PET-OMAD-S (machine-learned potential) gives BaZn2Si2 [I4/mmm] a K0 of 66 GPa. PBEsol gives ZrInN2 [P4/mmm] a K0 of 200 GPa. PBEsol predicts that Ru3Cu [P-6m2] has a K0 of 278 GPa. PBEsol gives ordered Al0.25In0.75Sb [P-43m] a K0 of 44 GPa.